HSE06 predicts that a neutral manganese-on-tungsten antisite (Mn(W)) in CrMn4W (F-43m, no. 216) (24 atoms/cell) (remark: doubtful) has a total magnetic moment per cell of 34.52 Bohr magnetons.

PBEsol gives manganese at the indium position (Mn(In)) in w-InN (Mn doping level: 12.5%) (remark: doubtful: the moment doesn't fit the electron count, so bands are partly filled on this k-mesh) a total magnetic moment per cell of 3.792 Bohr magnetons and a largest on-site spin moment of 3.020 Bohr magnetons.

r²SCAN predicts that zinc at the germanium position (Zn(Ge)) in scheelite-type GeHfO4 (1 out of 4) has a total magnetic moment per cell of 2 Bohr magnetons and a largest on-site spin moment of 0.316 Bohr magnetons.

HISS gives a neutral selenium-on-copper antisite (Se(Cu)) in CuMn2Se4 (Fd-3m, no. 227) (28 atoms/cell) a total magnetic moment per cell of 29 Bohr magnetons and a largest on-site spin moment of 4.274 Bohr magnetons.